First-principles data

Task: estimate the DFT-PBEsol result for the (001) surface of ZrCoGe (Pnma) (3.6 Å film).
Answer: workfunction 3.68 eV

Q: What does DFT-PBEsol give for the ScAu2Al(110) surface (Fm-3m) (film thickness 11.5 Å)?
A: The workfunction is 4.05 eV.

Task: estimate the vdW-DF2 result for the ordered Ba0.5Sr1.5Cu(110) surface (C2/m) (film thickness 12.5 Å).
Answer: workfunction 2.92 eV

Task: estimate the rev-vdW-DF2 result for the (11-20) surface of In3Se (R-3m) (3.9 Å film).
Answer: workfunction 4.15 eV

Q: What does hybrid DFT (HSE06) give for the BaPd4Ge4(001) surface (I4/m) (film thickness 7.2 Å)?
A: The workfunction is 4.09 eV.

Q: What does DFT (LDA) give for the In4SbTe3(100) surface (I4/mmm) (film thickness 15.3 Å)?
A: The workfunction is 4.51 eV.

Task: estimate the DFT-PBEsol result for the (100) surface of TiNi2Si2 (P4/nmm) (7.1 Å film).
Answer: workfunction 4.47 eV

Task: estimate the DFT-PBEsol result for the LaNi2Zn5(010) surface (Immm) (film thickness 10.8 Å).
Answer: workfunction 3.88 eV

Task: estimate the DFT-PBEsol result for the Pd2InSb(001) surface (P21/c) (film thickness 9.2 Å).
Answer: workfunction 4.44 eV

Task: estimate the DFT (r2SCAN) result for the (11-20) surface of CuAl4 (R-3m) (11.2 Å film).
Answer: workfunction 4.25 eV

Q: What does DFT (r2SCAN) give for the HfPd4Al3(11-20) surface (R-3m) (film thickness 4.4 Å)?
A: The workfunction is 4.53 eV.

Q: What does DFT (LDA) give for a P_{S} center in a sheet of niobium(IV) sulfide (1 of 24 replaced) (remark: doubtful)?
A: The workfunction is 5.52 eV.

Task: estimate the DFT-PBEsol result for the BaAgSn(100) surface (P4/nmm) (film thickness 9.7 Å).
Answer: workfunction 3.03 eV

Q: What does DFT (r2SCAN) give for a 2D form of NbMo4SSe9 (remark: doubtful)?
A: The workfunction is 5.59 eV.

Task: estimate the DFT (LDA) result for the Au3InSb2(001) surface (I4/mmm) (film thickness 8.6 Å).
Answer: workfunction 4.88 eV

Task: estimate the DFT-PBEsol result for the VRuGa(100) surface (I4mm) (film thickness 10.5 Å).
Answer: workfunction 4.28 eV

Task: estimate the hybrid DFT (HSE06) result for the (11-20) surface of La2SbSe (R-3m) (6.6 Å film).
Answer: workfunction 3.13 eV

Q: What does DFT-PBEsol give for the ScHfCuGa(110) surface (F-43m) (film thickness 9.2 Å)?
A: The workfunction is 4.08 eV.

Task: estimate the DFT-PBEsol result for a (100)-oriented slab of Rh3Pt7 (parent-cubic {110} orientation, with a thickness of about 14 Å).
Answer: workfunction 4.98 eV

Task: estimate the DFT (LDA) result for the Pd3In2Sb(110) surface (Cmcm) (film thickness 12.2 Å).
Answer: workfunction 4.57 eV

Q: What does hybrid DFT (HSE06) give for the platinum(111) surface (film thickness 9.0 Å)?
A: The workfunction is 5.83 eV.
In the lab, it shows a work function of 5.82 eV (fcc, single crystal, (111) face).

Q: What does hybrid DFT (HSE06) give for a 2D form of MoVSeTe3 (C2/m) (3L) (remark: doubtful)?
A: The workfunction is 5.36 eV.

Q: What does hybrid DFT (HSE06) give for the (001) surface of Ra2AuO3 (Immm) (13.4 Å film)?
A: The workfunction is 1.34 eV.

Q: What does rev-vdW-DF2 give for the Sc3RhGaAl2Sn2(010) surface (Amm2) (film thickness 6.0 Å)?
A: The workfunction is 3.94 eV.